Task: estimate the r²SCAN+rVV10 result for orthorhombic C8H12N2S2Zn2 [#36].
Answer: hole mass (along c) 1.0 m_e and hole mass (along b) 1.9 m_e